Q: What does DFT (LDA) give for Mo₃Ni₂ (C2/m, monoclinic)?
A: The near-Fermi-level density of states (DOS, window half-width ≈ 0.2 eV) is 0.514 states/eV per atom.

Q: What does DFT-HSE06 give for AgCuAl₂Se₄ (I4̄2m, tetragonal)?
A: The calculated E_g is 1.8 eV.